DFT results

Crystal & Space group & Method & net magnetic moment μ [Bohr magnetons per atom] \\
\hline
monoclinic Ba$_{2}$Cu$_{2}$HfS$_{5}$ (barium copper hafnium sulfide) & C2/m & r²SCAN+rVV10 & 0.0 \\